Simulation summary

Compound  Space group  Case  Theory  Result
delafossite AgInO2  R-3m  Au substituting for In, 1 in 7  SCAN  net spin moment of the cell 2 μB; largest spin moment on one atom 0.867 μB
Ba2Ca2Bi2S  Fmmm  -  hybrid DFT (HSE06)  computed band gap 1.04 eV
Al2O3 (001)  No. 15  film 11.6 angstroms in thickness  DFT (r2SCAN)  ionization energy 6.55 eV
Zr3Pd4SbPAs2  No. 42  -  DFT (r2SCAN)  hole mass (harmonic mean over directions) 0.357 m_e; energy of mixing from Zr3Pd4Sb2As2 and Zr3Pd4P2As2 in the I-42m structure 9.407 meV/atom